| compound | space group | system | theory | remark | result |
|---|---|---|---|---|---|
| vanadium oxydibromide (VOBr₂) | No. 71 | atomically thin sheet, layer count 1 | PBEsol+DMFT | - | largest screened d-shell local moment in the paramagnetic phase 1.080 Bohr magnetons; instantaneous d-shell moment (maximum over sites) 1.691 Bohr magnetons |
| ScMn3Ni6Cu6 | R3 | - | PBEsol+DMFT | - | largest screened d-shell local moment in the paramagnetic phase 3.663 Bohr magnetons; instantaneous d-shell moment (maximum over sites) 3.791 Bohr magnetons |
| Nb2W2O11 | R-3m | sheet, 2 layers | EV93 | - | ionization potential (IP) 8.58 eV |
| Sr₅Cu₂O₈ | No. 139 | Pb_{Sr} (site 2 of 2), substitution level 1/15 | AM05 | doubtful: it includes the strain energy of another functional's geometry | ΔE_sub 4.09 eV |